Simulation summary

Task: estimate the r2SCAN result for LiZn$_{2}$InTe$_{4}$(102) surface (space group #121).
Answer: surface energy 0.33 J/m2

Q: What does r²SCAN+rVV10 give for Cu$_{3}$In$_{2}$Ga$_{3}$P$_{2}$S$_{6}$ (space group #217)?
A: The volume is 20.1 Å³/atom.